gaseous GeH3, name: germyl radical; binary-encounter-Bethe (BEB) theory on Hartree-Fock orbitals with an ωB97M-V threshold (remark: not checked against measurements); total electron-impact ionization cross section at 70 eV: 4.96 Å²; total electron-impact ionization cross section at 100 eV: 4.52 Å²; total electron-impact ionization cross section at 200 eV: 3.26 Å²; total electron-impact ionization cross section at 500 eV: 1.77 Å²; total electron-impact ionization cross section at 1000 eV: 1.04 Å²
gaseous Zr(OEt)4, name: tetraethoxozirconium; binary-encounter-Bethe (BEB) theory on Hartree-Fock orbitals with an ωB97M-V threshold (remark: not checked against measurements; Hartree-Fock's electronic state may differ from DFT's); total electron-impact ionization cross section at 70 eV: 31.3 Å²; total electron-impact ionization cross section at 100 eV: 31.2 Å²; total electron-impact ionization cross section at 200 eV: 25.6 Å²; total electron-impact ionization cross section at 500 eV: 15.4 Å²; total electron-impact ionization cross section at 1000 eV: 9.39 Å²
gaseous SnH(NH2)3, name: triamidohydridotin; binary-encounter-Bethe (BEB) theory on Hartree-Fock orbitals with an ωB97M-V threshold (remark: not checked against measurements); total electron-impact ionization cross section at 70 eV: 11.7 Å²; total electron-impact ionization cross section at 100 eV: 11.3 Å²; total electron-impact ionization cross section at 200 eV: 8.97 Å²; total electron-impact ionization cross section at 500 eV: 5.25 Å²; total electron-impact ionization cross section at 1000 eV: 3.17 Å²
gaseous In(acac)3, name: tris(acetylacetonato)indium; binary-encounter-Bethe (BEB) theory on Hartree-Fock orbitals with an ωB97M-V threshold (remark: not checked against measurements); total electron-impact ionization cross section at 70 eV: 44.8 Å²; total electron-impact ionization cross section at 100 eV: 44.8 Å²; total electron-impact ionization cross section at 200 eV: 37.1 Å²; total electron-impact ionization cross section at 500 eV: 22.5 Å²; total electron-impact ionization cross section at 1000 eV: 13.9 Å²
gaseous SnH3Ph, name: trihydrido(phenyl)tin; binary-encounter-Bethe (BEB) theory on Hartree-Fock orbitals with an ωB97M-V threshold (remark: not checked against measurements); total electron-impact ionization cross section at 70 eV: 17.4 Å²; total electron-impact ionization cross section at 100 eV: 16.6 Å²; total electron-impact ionization cross section at 200 eV: 12.9 Å²; total electron-impact ionization cross section at 500 eV: 7.39 Å²; total electron-impact ionization cross section at 1000 eV: 4.44 Å²
gaseous ZnH(SMe), name: hydrido(methanethiolato)zinc; binary-encounter-Bethe (BEB) theory on Hartree-Fock orbitals with an ωB97M-V threshold (remark: not checked against measurements); total electron-impact ionization cross section at 70 eV: 9.97 Å²; total electron-impact ionization cross section at 100 eV: 9.56 Å²; total electron-impact ionization cross section at 200 eV: 7.61 Å²; total electron-impact ionization cross section at 500 eV: 4.64 Å²; total electron-impact ionization cross section at 1000 eV: 2.91 Å²
gaseous WSF, name: fluorosulfidotungsten; binary-encounter-Bethe (BEB) theory on Hartree-Fock orbitals with an ωB97M-V threshold (remark: not checked against measurements; Hartree-Fock's electronic state may differ from DFT's); total electron-impact ionization cross section at 70 eV: 9.10 Å²; total electron-impact ionization cross section at 100 eV: 8.83 Å²; total electron-impact ionization cross section at 200 eV: 7.06 Å²; total electron-impact ionization cross section at 500 eV: 4.21 Å²; total electron-impact ionization cross section at 1000 eV: 2.57 Å²
gaseous GeCl2(C2H4), name: dichloro(ethylene)germanium; binary-encounter-Bethe (BEB) theory on Hartree-Fock orbitals with an ωB97M-V threshold (remark: not checked against measurements); total electron-impact ionization cross section at 70 eV: 14.7 Å²; total electron-impact ionization cross section at 100 eV: 14.0 Å²; total electron-impact ionization cross section at 200 eV: 10.8 Å²; total electron-impact ionization cross section at 500 eV: 6.14 Å²; total electron-impact ionization cross section at 1000 eV: 3.67 Å²